Compound  Space group  Case  Theory  Result
LaIr4Ge6  I-42m  -  DFT (r2SCAN)  electronic DOS in a window of about ±0.4 eV centered on the Fermi energy 0.292 states/eV per atom
V7Pd  I4/mmm  neutral V vacancy (next to 4 Pd and 10 V), 32-atom cell  DFT (r2SCAN)  electronic DOS in a window of about ±0.4 eV centered on the Fermi energy 1.091 states/eV per atom
Nb₂Se  No. 129  -  DFT (LDA)  electronic DOS in a window of about ±0.4 eV centered on the Fermi energy 0.620 states/eV per atom
LaHf2Pd9  P4/mmm  V substituting for Hf, 1 in 4  DFT (PBEsol)  electronic DOS in a window of about ±0.4 eV centered on the Fermi energy 0.312 states/eV per atom; spin polarisation near the Fermi level 49.42 %; total spin magnetic moment of the cell 1.027 μB; largest local spin magnetic moment μ_spin 1.287 μB